PBEsol ΔSCF on HSE06 geometries predicts that a Si atom (bonded to 2 O at 1.59 to 1.92 Å and 2 C at 1.86 to 1.87 Å; 1.9 Å from the defect's centre; 0.6 Å into the 4H-SiC from the interface at the Si face (0001) of 4H-SiC) at a C vacancy (charge +2; 1.3 Å into the 4H-SiC from the interface at the Si face (0001) of 4H-SiC) in a stack of SiO2/4H-SiC (polar faces) (remark: atoms' shifts narrowly missed their lab check; one small model of the interface; atoms move off their sites; the frozen core made Si's shifts 12% too large in test molecules) has a Si 2p binding energy minus its average over interior sites of the 4H-SiC without the defect of 2.43 eV, a Si 2p core-level shift in the initial-state approximation, relative to the average for atoms inside the 4H-SiC in the absence of the defect of 2.08 eV and a final-state contribution to the Si 2p core-level shift relative to the mean line inside defect-free 4H-SiC of 0.35 eV.
HSE06 ΔSCF gives a Si atom (bonded to 3 Si at 2.32 to 2.36 Å; 2.1 Å from the defect's centre; 4.6 Å into the Si from the interface) at a Si vacancy (charge -2; 3.4 Å into the Si from the interface) in a stack of model 3 of the SiO2/Si(001) interface (remark: atoms' shifts narrowly missed their lab check; one small model of the interface; the frozen core made Si's shifts 12% too large in test molecules; not converged with the cell's size) a Si 2p core-level binding-energy shift ΔEB from the average peak position inside the pristine silicon of -1.36 eV.
PBEsol ΔSCF on HSE06 geometries gives a Si atom (bonded to 1 H at 1.47 Å, 1 N at 1.71 Å and 2 Si at 2.33 to 2.35 Å; bonded to the added H; 1.2 Å into the Si from the interface) at interstitial H (charge 0; spin moment 1 μB; at the interface) in a stack of Si4O5N2/Si(001) (remark: atoms' shifts narrowly missed their lab check; one small model of the interface; the mean of any spin-split line; atoms move off their sites; the frozen core made Si's shifts 12% too large in test molecules) a Si 2p chemical shift relative to the same atom in the absence of the defect of -0.91 eV.